Computed values

HfO2 (#29), complex of a N substitutional on O and a C substitutional on O, q = 0, 4-coordinate O site, point group C1 by HSE06 at r2SCAN's lattice -> d(C–N) at the defect 1.446 Å
the second transition state in the aqueous oxidation of the Ge-Ge bond of Ge(OGeH3)2(GeH3)-GeH3 (a cluster model of germanium under its native oxide) by H2O2, 3 further explicit waters, etchant at 1 mol/L, multistep oxidation; at this point: Ge-O forms, Ge-Ge breaks and O-O breaks by B3LYP-D4/C-PCM -> Ge-Ge bond distance (bond to the leaving group) 2.541 Å, magnitude of the imaginary wavenumber 439 cm⁻¹
cubic Sc2O3 (#206), interstitial La, in the lowest-energy configuration along its migration path by DFT (r2SCAN) (remark: a rival form or path lies close; not checked against measurements) -> relaxation volume in charge state +3 with the Fermi level at the valence band maximum 20.4 Å3, Ω_rel for q = +3 with E_F at the conduction-band minimum 24.3 Å3
reaction OH* → H* + O* on Si-terminated IrSi(011) (axes b < a < c) precovered with 15.3 Si per nm², supercell area of 1.57 nm² by rev-vdW-DF2 (remark: the barrier may be too high, as the path starts above the reactants' lowest state; the surface itself rearranges; the layer is metastable) -> length of the breaking O-H bond in the transition state 1.27 Å, ν_imag of the transition state (magnitude, slab frozen) 1108 cm⁻¹, Q_ads^TS (Bader, net) -1.34 e, ZPE(TS) − ZPE(reactant state) -0.16 eV
Si(111), with one H on each top Si atom, etch step (*Si)SiI3 + HI(g) → *SiH + SiI4(g) (HI breaking the last Si-Si back bond; once the site has reacted with 2 HI), 1.15 nm² cell by RPBE//r2SCAN+rVV10 (remark: not checked against measurements; may include the relief of strain in an etched pit; other bonds change too; the product probably lies well above its usual form) -> ΣE(isolated products) − ΣE(isolated reactants) -1.45 eV
CH3CH(CH3)OH* dissociation to CH3CH(CH3)O* + H* on Cl/Mo(110) with 8.0 Cl atoms/nm², supercell area of 1.12 nm² by r2SCAN+rVV10//rev-vdW-DF2 (remark: the same calculation in rev-vdW-DF2 missed its lab check on clean surfaces' barriers) -> E_TS(covered) − E_TS(clean), both relative to the gas phase 1.01 eV
hydroxylated α-Al2O3(0001) surface with 15.3 bridging OH groups per nm², band of the antisymmetric deformation of CH3 bonded to N (mixed with the antisymmetric deformation of CH3 bonded to Si; 4 modes per cell) at the reacting site before the step O-H* + O-SiMe2(NMe2)* → (O)2SiMe2* + HNMe2 (earlier: SiMe2(NMe2)2 binds at O-H and loses NMe2 as HNMe2), 1.4 nm² surface cell by DFT (PBEsol) (remark: not checked against measurements; rough, from few k-points) -> sum of the two in-plane components of the infrared intensity per cell 40 km/mol
hydroxyl-covered monoclinic ZrO2(-111) with a bridging OH density of 4.5 × 10¹⁴ cm⁻², O atom (bonded to S, and to Zr of the surface) of intact adsorbed MeSO3H, adsorption density 0.75 nm⁻² by r2SCAN on r2SCAN+rVV10 geometries (remark: at best metastable, as a reacted form is lower; a bond of the surface opens) -> Bader charge on O in the ground state -1.37 e, QTAIM charge of O in the presence of the core hole, including the hole's charge -0.78 e, screening electrons gained by the adsorbate with the core hole (Bader count, which overstates charge transfer) 0.14
breakdown of CCCHCHCO already adsorbed on iridium (100) into CHCHCC* and CO* by r2SCAN+rVV10//rev-vdW-DF2 (remark: not checked against measurements) -> reaction energy for separately adsorbed reactants and products -1.01 eV
unpassivated clean GaSb(110) surface, reaction Mg (adatom) + Ga (top layer) → Mg (top layer) + Ga (adatom) (an adatom's exchange into the top layer), 1.58 nm² supercell by RPBE//r2SCAN+rVV10 (remark: not checked against measurements) -> activation barrier, largest rise from a minimum to a saddle 0.63 eV, reverse activation barrier, largest minimum-to-saddle rise 0.45 eV
orthorhombic (Pca2_1) Hf0.5Zr0.5O2(001) ferroelectric capacitor with O-terminated IrO2(100) electrodes at zero bias, 8 cation planes thick, ordered alloy, rutile IrO2 strained to fit the film, abrupt single-domain model, polarization counted from cubic fluorite, with 1/2 O removed for each outermost cation at its top interface by RPBE on r2SCAN+rVV10 geometries (remark: not checked against measurements; an electrode reconstructed; such voltages were far off in lab checks, mostly with the wrong sign) -> built-in potential V_bi (n-type Schottky barrier at the top electrode minus that at the bottom, at D = 0) -0.71 V
surface step AlH(CH3)2* + CuCl* → AlH(CH3)2Cl* + Cu* on the Al/Cu-terminated (001) surface of η2-CuAl, indexed with b < c < a by rev-vdW-DF2 -> length of the breaking Cu-Cl bond in the transition state 3.26 Å, length of the forming Al-Cl bond in the transition state 3.54 Å, ν_imag of the transition state (magnitude, slab frozen) 32 cm⁻¹, Q_ads^TS (Bader, net) -1.90 e, ZPE(TS) − ZPE(reactant state) -0.01 eV
diamond-cubic Ge (Fd-3m), Ga on Ge's site next to a vacancy of Ge, at the measured lattice, charge -2, spin 1/2, about Cs symmetry, nucleus: Ge with 4 Ge at 2.45 to 2.48 Å, 4.29 Å from the atom with the most spin, mean of 2 alike by PBEsol on HSE06 geometries (remark: probably depends on the cell's size; sensitive to the k-mesh) -> Voronoi spin population of the atom 0.018 electrons
(101)-oriented alpha-cristobalite SiO2 with 4.9 Q3 Si-OH surface sites per nm², band of the Si-O stretch of OH bonded to Si (mixed with the motion of the slab's own bonds; the higher in wavenumber of 2 such; 2 modes per cell) at the reacting site after the step O-HfCl3* + H2O → O-HfCl2(OH)* + HCl (earlier: HfCl4 binds at O-H and loses Cl as HCl), 1.6 nm² surface cell by rev-vdW-DF2 (remark: not checked against measurements; the product may have lower forms) -> out-of-plane IR intensity per cell 11 km/mol
amorphous In-Ga-Zn oxide (In:Ga:Zn = 10:1:1), O atom (bonded to 4 In at 2.14 to 2.43 Å), defect-free, quenched sample 5 by DFT (r2SCAN) (remark: such values missed their lab check; a learned potential made the glass) -> ¹⁷O quadrupolar coupling constant C_Q -2.12 MHz, EFG asymmetry parameter η 0.43
bare RuAl(110) surface, ordered monolayer of the thiol C6HF5S (R-SH → RS* + ½ H2, R = pentafluorophenyl), molecules packed at 3.19 per nm², 2 to a cell by optB88-vdW on rev-vdW-DF2 geometries (remark: this kind of calculation missed its lab check; r2SCAN+rVV10's magnetism here may be an artefact; such changes were mostly too negative; noisy by about 0.05 eV) -> overlayer-induced change in work function ΔW 0.31 eV
GaP (#216), recoil event initiated on the gallium sublattice, [0.34 0.92 -1] knock-on in a 144-atom cell at 0 K, 4-fold coordinated by P, launched 49° from the vector to a bonded neighbour, initial line of flight passing 1.0 Å from the Ga atom 3.7 Å ahead by r2SCAN molecular dynamics (remark: not checked against measurements) -> excess energy of the relaxed damaged cell over the undamaged cell following a recoil of 11.9 eV 6.43 eV
amorphous Ga2O3, O atom (neighbours Ga at 1.84 Å (which has 5 O), Ga at 1.90 Å (3 O), Ga at 2.04 Å (5 O); 3.22 Å from the defect) at an O vacancy holding one H (charge 0; as H on metal; the missing O was bonded to 3 Ga; nearest metals Ga at 1.9 Å, Ga at 2.1 Å, Ga at 2.3 Å, Ga at 3.1 Å and Ga at 3.1 Å) by DFT (r2SCAN) (remark: not checked against measurements; a learned potential made the glass; this form is never the stable one in HSE06) -> ¹⁷O Fermi contact term -139 MHz, smallest-magnitude principal value of the ¹⁷O hyperfine tensor -126 MHz, ¹⁷O HFC tensor principal value of intermediate magnitude -127 MHz, largest-magnitude ¹⁷O A-tensor principal component -165 MHz
HfZrO4 (#7), complex of an Y substitutional on Zr and an Y substitutional on Hf, polar orthorhombic phase, Hf and Zr in alternate (001) planes, charge -1, spin 1/2, about C1 symmetry, nucleus: Zr with 7 O at 1.98 to 2.26 Å, 3.09 Å from the atom with the most spin by hybrid DFT (HSE06) (remark: this charge is never the stable one) -> e²qQ/h (⁹¹Zr) 26.1 MHz, EFG asymmetry parameter η 0.48, Voronoi spin population of the atom -0.006 electrons, atomic s spin population ρ_s (PAW sphere) -0.001 electrons, atomic d spin population ρ_d (PAW sphere) -0.004 electrons
the reaction Pt(CH3)2(cod)* → Pt(CH2)(CH3)(cod)* + H* on Pt(111), cod: 1,5-cyclooctadiene by harmonic transition-state theory on RPBE//rev-vdW-DF2 (remark: it probably has a faster way to split) -> reactive sticking coefficient at 300 °C (log10) -16.3
NiSi2, non-close-packed step running along [11-2] on the (111) surface, CaF2-type, no reconstruction, vicinal (375) with 9.5 Å wide terraces ending in a complete Si-Ni-Si trilayer, step one trilayer high, 2nd-lowest-energy edge (PBEsol, mid-range μ), stoichiometric, minimum edge CN = 5 on Si by RPBE on rescaled PBEsol geometries (remark: the same calculation in r2SCAN+rVV10 missed its lab check) -> energy to form one repeat length of step edge 916 meV, step formation energy β per unit length 136.5 meV/Å
amorphous In-Ga-Zn oxide (In:Ga:Zn = 1:3:6), O atom (bonded to 1 Ga and 3 Zn; 2.80 Å from the defect) at an O vacancy holding one H (charge +1; as H on metal; the missing O was bonded to 1 Ga and 3 Zn; nearest metals Zn at 1.6 Å, Ga at 2.3 Å, Zn at 2.5 Å, Ga at 3.0 Å and Zn at 3.2 Å) by HSE06 on r2SCAN geometries (remark: such values missed their lab check; a learned potential made the glass) -> ¹⁷O quadrupolar coupling constant C_Q 1.90 MHz
ML SnSe2/ML In2Te3 vdW heterostructure (In2Te3 in the polar α-In2Se3 phase), 2×2 SnSe2 on the octahedral side of a √3×√3 polar layer strained to match, 30° twist, P away from SnSe2 by rev-vdW-DF2 with spin-orbit coupling (remark: not checked against measurements) -> calculated band gap 0.31 eV
amorphous As2Se3 network, one CO molecule, diffusion bottleneck in a single cell, its center 2.27 Å from the closest atom of the guest-free glass, closest contact d(C–As) = 2.84 Å by r2SCAN on r2SCAN+rVV10 geometries (remark: not checked against measurements; a learned potential made the glass; one of the path's saddles is unconfirmed, so the barrier may be too low; a lower path may be missing) -> activation energy for permeation, from the gas phase to the top of the easiest path through the glass 0.94 eV, E_TS − E_min for diffusion (TS: highest point of the easiest path through the glass, min: lowest-energy site) 0.95 eV